We ran HSE on Cs2AuCl (R3m) and found that its V/N is 47.1 Å3/atom.